First-principles data

WC predicts that PbBa$_{3}$O$_{4}$ (Amm2) (remark: doubtful: it includes the strain energy of another functional's geometry) has an excess enthalpy over a mechanical mixture of Pbcm PbO and Pbcm BaO of -34.15 meV atom⁻¹.